Computed values

We ran r2SCAN-L on Bi$_{2}$Pt$_{2}$HfMg(110) surface [#122] (thickness t = 9.1 Å) (remark: doubtful: it includes the strain energy of another functional's geometry) and found that its γ$_{surf}$ is 1.0 J m⁻².
When Al replacing Zn (AlZn) in ZnMgSr [#187] (1 out of 12) is calculated with r2SCAN, the substitution energy is 0.1 eV.